GeO2/Ge(001) interface, Ge atom (bonded to 2 O at 1.75 to 2.04 Å and 2 Ge at 2.43 to 2.45 Å; 2.5 Å from the defect's centre; 1.0 Å into the Ge from the interface) at interstitial H (charge +1; 0.1 Å into the amorphous GeO2 from the interface) in a stack | r2SCAN ΔSCF on HSE06 geometries (remark: atoms' shifts narrowly missed their lab check; one small model of the interface) | core-level Ge 2p binding-energy shift (relative to the mean line inside the Ge without the defect): 1.53 eV